Simulation summary

- beta-N4Si3 (P6_3/m), nearest-neighbor B_{Si}–P_{Si} pair, charge -1, spin 1/2, about C1 symmetry, nucleus: N with 1 P at 1.71 Å and 2 Si at 1.74 to 1.75 Å, 1.71 Å from the atom with the most spin: hybrid DFT (HSE06) (remark: this charge is never the stable one) ¹⁴N principal hyperfine coupling constant (smallest in magnitude) 46.9 MHz, principal component of A(¹⁴N) with the second-largest magnitude 47.2 MHz, largest-magnitude principal component of the nitrogen-14 hyperfine interaction 53.3 MHz, core-polarization correction to the ¹⁴N Fermi-contact hyperfine coupling -0.87 MHz
- wurtzite GaN, N_{Ga} center, charge +3, spin 1/2, about Cs symmetry, nucleus: N with 3 Ga at 1.92 to 1.95 Å, with the most spin: hybrid DFT (HSE06) ¹⁴N principal hyperfine coupling constant (smallest in magnitude) -7.00 MHz, principal component of A(¹⁴N) with the second-largest magnitude -7.11 MHz, largest-magnitude principal component of the nitrogen-14 hyperfine interaction 110 MHz, core-polarization correction to the ¹⁴N Fermi-contact hyperfine coupling -39.6 MHz